First-principles data

orthorhombic ordered Ta0.5Nb0.5MoCo5Al (space group Imm2, No. 44); DFT (r2SCAN); mean distance from Nb to its 12 nearest neighbours: 2.587 Å
orthorhombic Zr7NbNi (space group Fmm2, No. 42); DFT (r2SCAN); mean distance from Nb to its 12 nearest neighbours: 3.054 Å